DFT results

## amorphous HfO2 with 6.7 OH/nm², diethylzinc adsorbed on a full inhibitor layer of butanethiol (bound by BuSH + OH* → C4H9S* + H2O; 3.3 per nm²), less one molecule per cell,, 1.19 nm² surface unit cell, gas-phase pressure of 10 Pa
transition-state theory on HSE06-D3(BJ)//r2SCAN+rVV10 results
remark: not checked against measurements; one patch of a glass that a learned potential made; with estimated vibrations
log10 of the equilibrium site occupancy (fraction of sites) by the intact molecule at 250 °C, neglecting reactions: -6.2

## bare Ru(0001), bis(ethylcyclopentadienyl)ruthenium adsorbed on a full inhibitor layer of (dimethylamino)dimethyl(3,3,3-trifluoropropyl)silane (bound by SiMe2(C2H4CF3)(NMe2) → SiC7H15NF3* + ½ H2; 1.9 per nm²), less one molecule per cell,, 1.57 nm² cell, gas at 10 Pa
transition-state theory on rev-vdW-DF2//r2SCAN+rVV10 results
remark: not checked against measurements; with estimated vibrations
log10 of the equilibrium site occupancy (fraction of sites) by the intact molecule at 250 °C, neglecting reactions: 0.0

## bare Cu(110) slab, MoO2Cl2 adsorbed on a full inhibitor layer of aniline (bound by aniline → C6H6N* + ½ H2; 3.7 per nm²), less one molecule per cell,, 1.08 nm² surface unit cell, gas-phase pressure of 10 Pa
transition-state theory on rev-vdW-DF2//r2SCAN+rVV10 results
remark: not checked against measurements; with estimated vibrations
log10 of the equilibrium site occupancy (fraction of sites) by the intact molecule at 400 °C, neglecting reactions: 0.0

## bare W(110) slab, MoCl5 adsorbed on a full inhibitor layer of 1-octanethiol (bound by OctSH → C8H17S* + ½ H2; 6.1 per nm²), 1.48 nm² surface unit cell, gas-phase pressure of 10 Pa
transition-state theory on r2SCAN+rVV10 results
remark: not checked against measurements; the adsorbed precursor is ionized, so this holds only at about one per cell; with estimated vibrations
log10 of the equilibrium site occupancy (fraction of sites) by the intact molecule at 400 °C, neglecting reactions: -6.9

## β-Si3N4(0001) with 6.0 Si-H/nm² and 6.0 NH/nm², MoF6 adsorbed, 1.50 nm² surface unit cell, gas-phase pressure of 10 Pa
transition-state theory on r2SCAN+rVV10 results
remark: not checked against measurements; includes a rearrangement of the surface; the adsorbed molecule has a nearly broken bond
log10 of the equilibrium site occupancy (fraction of sites) by the intact molecule at 250 °C, neglecting reactions: 0.0

## amorphous WO3 with 4.1 OH per nm² (a model of tungsten's native oxide), carrying the product of O-H* + Ru(EtCp)(dmpd) → O-Ru(EtCp)* + Hdmpd, H2 adsorbed, 1.46 nm² surface unit cell, gas-phase pressure of 10 Pa
transition-state theory on optB88-vdW//r2SCAN+rVV10 results
remark: not checked against measurements; one patch of a glass that a learned potential made; the precursor's own reaction is doubtful
log10 of the equilibrium site occupancy (fraction of sites) by the intact molecule at 250 °C, neglecting reactions: -7.7

## clean (100) surface of TiN, Mo(CO)6 adsorbed on a full inhibitor layer of thiophene (bound by thiophene → C4H3S* + ½ H2; 3.9 per nm²), less one molecule per cell,, 1.78 nm² surface unit cell, gas-phase pressure of 10 Pa
transition-state theory on rev-vdW-DF2//r2SCAN+rVV10 results
remark: not checked against measurements; with estimated vibrations
log10 of the equilibrium site occupancy (fraction of sites) by the intact molecule at 250 °C, neglecting reactions: -7.3

## amorphous SiO2 with 4.1 OH/nm², triisobutylaluminium adsorbed on a full inhibitor layer of (dimethylamino)trimethylsilane (bound by SiMe3(NMe2) + H* → SiC3H9* + C2H7N; 2.8 per nm²), less one molecule per cell,, 1.45 nm² surface unit cell, gas-phase pressure of 10 Pa
transition-state theory on HSE06-D3(BJ)//r2SCAN+rVV10 results
remark: not checked against measurements; one patch of a glass that a learned potential made; the slab has a lower form; with estimated vibrations
log10 of the equilibrium site occupancy (fraction of sites) by the intact molecule at 250 °C, neglecting reactions: -6.5

## amorphous MoO3 with 4.1 OH per nm² (a model of molybdenum's native oxide), tetrakis(dimethylamido)hafnium adsorbed on a full inhibitor layer of butylphosphonic acid (bound by BuPO3H2 + OH* → PC4H10O3* + H2O; 3.4 per nm²), 1.46 nm² cell, gas at 10 Pa
transition-state theory on rev-vdW-DF2//r2SCAN+rVV10 results
remark: not checked against measurements; its electronic state is in doubt; one patch of a glass that a learned potential made; with estimated vibrations
log10 of the equilibrium site occupancy (fraction of sites) by the intact molecule at 250 °C, neglecting reactions: -8.1

## bare Mo(110) slab, (2,4-dimethylpentadienyl)(ethylcyclopentadienyl)ruthenium adsorbed, 1.12 nm² surface unit cell, gas-phase pressure of 10 Pa
transition-state theory on r2SCAN+rVV10 results
remark: crowded by its periodic images; the adsorbed molecule has a nearly broken bond
log10 of the equilibrium site occupancy (fraction of sites) by the intact molecule at 250 °C, neglecting reactions: 0.0

## amorphous Al2O3 carrying chemisorbed O-Co(C5H5)* (from CoCp2 + O-H*, CpH eliminated), 7.2 OH per nm², H2 adsorbed, 1.11 nm² surface unit cell, gas-phase pressure of 10 Pa
transition-state theory on optB88-vdW//r2SCAN+rVV10 results
remark: not checked against measurements; includes a rearrangement of the surface; its electronic state is in doubt; one patch of a glass that a learned potential made; the precursor's own reaction is doubtful; the slab has a lower form
log10 of the equilibrium site occupancy (fraction of sites) by the intact molecule at 250 °C, neglecting reactions: -10.3

## (0001) facet of wurtzite-type ZnO bearing 5.6 bridging hydroxyl (OH) groups per square nanometer, MoO2Cl2 adsorbed on a full inhibitor layer of aniline (bound by aniline + OH* → C6H6N* + H2O; 4.9 per nm²), 1.44 nm² surface unit cell, gas-phase pressure of 10 Pa
transition-state theory on r2SCAN+rVV10 results
remark: not checked against measurements; the polar slab has an unscreened field; with estimated vibrations
log10 of the equilibrium site occupancy (fraction of sites) by the intact molecule at 400 °C, neglecting reactions: -10.5